DFT results

- Ti4AlSb (titanium aluminum antimonide) (space group P-1): HSE06 hybrid DFT volume 17.1 Å³/atom
- B4P2BiSb (space group P-4m2): PBEsol+D3 formation energy 0.19 eV/atom
- Rb-Hg-Bi compound Rb2HgBi (space group Cmcm): MACE-MPA-0 (machine-learned potential) (remark: doubtful: it relaxed to a cell whose proportions differ from the given one's by over 8%) lowest optical phonon at the zone centre (negative if imaginary) -25.47 cm⁻¹
- Si7C (space group Amm2), on the lattice of Ge7C: DFT (PBEsol) (remark: without LO-TO splitting) highest zone-center phonon 536 cm-1
- BaSr2ZrAl2O9 (space group P-3m1), +1% biaxial strain in the (0001) plane: r2SCAN+SOC volume 12.5 Å³/atom
- pyrochlore Lu2Zr2O7 (space group Fd-3m): optB88-vdW (remark: doubtful: it includes the strain energy of another functional's geometry) formation energy -3.56 eV/atom
- Nb-Ga compound NbGa (space group Cmcm), -1% biaxial strain in the (010) plane: PBEsol+DMFT largest lasting moment of a d shell in the paramagnet 0.061 μB, largest instantaneous moment of a d shell 1.732 μB, mass enhancement of the quasiparticles 1.108
- ordered ZnSe0.25Te0.75 (space group P4/mmm): MS2 (remark: doubtful: it includes the strain energy of another functional's geometry) formation energy -0.18 eV/atom
- Rh2In3 (space group P-3m1): DFT-LDA density of states within about 0.2 eV of the Fermi level 0.627 states/eV per atom
- SrRu2SiP (space group I4mm): DFT (PBEsol) resistivity times mean free path, ρλ (in the basal plane) 18.88 10⁻¹⁶ Ω m², resistivity times mean free path, ρλ (along c) 11.62 10⁻¹⁶ Ω m², Poisson's ratio (Hill average) 0.184, longitudinal speed of sound in a polycrystal 5.420 km/s, transverse speed of sound in a polycrystal 3.373 km/s, elastic Debye temperature 428.0 K
- TiAgB (titanium silver boride) (space group Cmcm), -1.2% biaxial strain in the (100) plane: TM density of states within about 0.2 eV of the Fermi level 0.382 states/eV per atom, mean in-plane stress, positive in tension -3.384 GPa
- ZrFeNiSi2 (space group I-4m2): HSE06 hybrid DFT elastic constant C33 356.4 GPa, elastic constant C44 129.4 GPa, Poisson's ratio (Hill average) 0.237, longitudinal speed of sound in a polycrystal 7.476 km/s, transverse speed of sound in a polycrystal 4.389 km/s, elastic Debye temperature 610.7 K
- ScRhSi (space group P-62m): DFT (PBEsol) computed band gap 0.00 eV
- Ta-Ru-Bi compound TaRuBi (space group F-43m): r2SCAN meta-GGA volume 20.6 Å³/atom
- Pt-Cu compound PtCu (space group P4/nmm), on the lattice of PtAu: HISS+SOC computed band gap 0.00 eV
- CuTe (space group P42/mnm): DFT (PBEsol) lowest optical phonon at the zone centre (negative if imaginary) 11.70 cm⁻¹